DFT results

triclinic CaGe2O5, [010] axis strained uniaxially by -1.5%
functional: revPBE+D3(BJ)
harmonic average of the effective mass of holes over crystal directions: 2.957 m₀

Pb2TiSnO6 in Amm2
functional: LDA+U
harmonic average of the effective mass of holes over crystal directions: 0.552 m₀

ordered Hf0.25Zr0.75O2 in Amm2, -2% isotropic strain within the (001) plane
functional: PBEsol
remark: doubtful
harmonic average of the effective mass of holes over crystal directions: 1.193 m₀

Zr2As3PS12 in Pm
functional: r2SCAN
remark: doubtful
harmonic average of the effective mass of holes over crystal directions: 0.860 m₀

La2Mn2O7 in Fd-3m
functional: PBEsol
harmonic average of the effective mass of holes over crystal directions: 2.232 m₀
VRH shear modulus G: 89.77 GPa
Young's modulus (Voigt–Reuss–Hill average): 232.4 GPa
elastic stiffness coefficient c11: 286.4 GPa
elastic stiffness coefficient c12: 139.6 GPa
elastic stiffness coefficient c44: 102.7 GPa

RbGaH4 in I-4m2, applied [001]–[110] shear of +4.5%
functional: r2SCAN
harmonic average of the effective mass of holes over crystal directions: 0.975 m₀

SnSi2O6 in C2/c
functional: GLLB-SC
remark: doubtful
harmonic average of the effective mass of holes over crystal directions: 3.962 m₀

AuTeI in P21/c
functional: PBE+D3(BJ)
remark: doubtful
harmonic average of the effective mass of holes over crystal directions: 1.215 m₀

ordered SnHf0.5Ti0.5O3 in Amm2
functional: PBEsol
harmonic average of the effective mass of holes over crystal directions: 0.478 m₀

1T-hafnium diselenide in P-3m1, -1.5% isotropic strain within the (0001) plane
functional: rev-vdW-DF2
remark: doubtful: the gap is so narrow that the bands may be inverted
harmonic average of the effective mass of holes over crystal directions: 0.245 m₀

ordered Sc0.5Al0.5N in C2/m, applied [010]–[100] shear of +3%
functional: PBEsol
harmonic average of the effective mass of holes over crystal directions: 0.414 m₀
E_strained − E_unstrained: 3.788 meV per atom
shearing stress (τ): 4.111 GPa

K3Sb2Cl9 in P321, +1.5% isotropic strain within the (0001) plane
functional: r2SCAN
harmonic average of the effective mass of holes over crystal directions: 0.786 m₀
E_strained − E_unstrained: 0.142 meV per atom
⟨σ∥⟩ (tension positive): 0.163 GPa

ordered SrHf0.5Ti0.5O3 in Pmm2, +1.5% isotropic strain within the (001) plane
functional: PBE
harmonic average of the effective mass of holes over crystal directions: 1.381 m₀

ordered In0.5Al0.5Se0.5Te0.5 in P3m1, -0.8% isotropic strain within the (0001) plane
functional: GLLB-SC
harmonic average of the effective mass of holes over crystal directions: 0.343 m₀

zircon (ZrSiO4)
functional: WC
harmonic average of the effective mass of holes over crystal directions: 2.268 m₀

Sb2ScAlO6 in C2/m
functional: PBEsol
remark: doubtful
harmonic average of the effective mass of holes over crystal directions: 1.521 m₀

antimony telluride in Pnma, +3% equibiaxial strain in (100), other strain components zero
functional: LDA
remark: doubtful
harmonic average of the effective mass of holes over crystal directions: 0.399 m₀
lab value: unstrained Sb2Te3 (R-3m): hole mass 0.34 m_e (300 K)

HfSiC2 in P63mc, +1.6% equibiaxial strain in (0001), other strain components zero
functional: PBEsol
harmonic average of the effective mass of holes over crystal directions: 0.471 m₀
⟨σ∥⟩ (tension positive): 5.814 GPa

SrMg2N2 in P4mm
functional: AM05
remark: doubtful
harmonic average of the effective mass of holes over crystal directions: 1.140 m₀

Zn2InAl3O8 in R-3m, +3.6% shear strain between [1-100] and [0001]
functional: PBE+D3(BJ)
harmonic average of the effective mass of holes over crystal directions: 1.705 m₀

LuScAl2O6 in R3
functional: PBE
remark: doubtful
harmonic average of the effective mass of holes over crystal directions: 0.998 m₀

Ba3ZrHf2O9 in P4/mmm, +1% isotropic strain within the (001) plane
functional: PBEsol
remark: doubtful
harmonic average of the effective mass of holes over crystal directions: 1.234 m₀

KMgSb in P4/nmm, -3% isotropic strain within the (001) plane
functional: PW91
remark: doubtful
harmonic average of the effective mass of holes over crystal directions: 0.486 m₀

Li2AgSb in Cmcm
functional: PBE
remark: doubtful: the gap is so narrow that the bands may be inverted
harmonic average of the effective mass of holes over crystal directions: 0.139 m₀

Bi2In4SeTe8 in Cm
functional: r2SCAN+D3(BJ)
remark: doubtful: the gap is so narrow that the bands may be inverted
harmonic average of the effective mass of holes over crystal directions: 0.694 m₀

ordered PbZr0.5Ti0.5O3 in P4/mmm
functional: PBEsol
harmonic average of the effective mass of holes over crystal directions: 0.431 m₀

PbZnS2 in R-3m, -4.5% biaxial strain in the (0001) plane, other dimensions held
functional: rev-vdW-DF2
harmonic average of the effective mass of holes over crystal directions: 0.276 m₀
E_strained − E_unstrained: 35.88 meV per atom
⟨σ∥⟩ (tension positive): -5.374 GPa

ScPb2SbO6 in Imm2
functional: AM05
harmonic average of the effective mass of holes over crystal directions: 0.736 m₀

YCuF2Cl2 in P4mm
functional: r2SCAN+rVV10
remark: doubtful
harmonic average of the effective mass of holes over crystal directions: 1.186 m₀

ordered Sn1.5Ge0.5SiN4 in Pm, under 2 GPa pressure
functional: LDA
remark: doubtful
harmonic average of the effective mass of holes over crystal directions: 1.604 m₀

Hf2Si2SO7 in Cm
functional: r2SCAN
harmonic average of the effective mass of holes over crystal directions: 1.520 m₀

wurtzite GaP in P63mc, +0.75% biaxial strain in the (0001) plane
functional: LDA
harmonic average of the effective mass of holes over crystal directions: 0.246 m₀
E_strained − E_unstrained: 1.394 meV per atom
⟨σ∥⟩ (tension positive): 1.541 GPa
lab value: unstrained GaP (F-43m): hole mass 0.5 m_e (298 K)